Within r2SCAN, ReOsAl3Si (space group Amm2) is found to have a mass density of 9.89 g/cm^3, a decomposition energy (negative if stable) of 39 meV atom⁻¹ and an E_coh per atom of 5.69 eV atom⁻¹.